Computed values

Ba2CdO3 (P-3m1) / SevenNet-0 (machine-learned potential) / C11 76.15 GPa / C12 93.16 GPa / C13 51.92 GPa / C33 111.0 GPa / C44 22.53 GPa